| Crystal | Theory | Remark | Atomic adsorption energy at the ascending step edge, relative to the free atom (negative if bound) [eV] |
|---|---|---|---|
| adsorbed Ti monomer at a type-B step (triangular microfacet) on Ru(0001) | GGA-PBEsol | the same calculation in r2SCAN+rVV10 missed its lab check on metal adatoms | -7.105 |